{"formula": "ZnSiSb2", "sg": "I-42d", "xc": "DFT-r2SCAN", "conduction-band effective mass [m_0]": 0.16}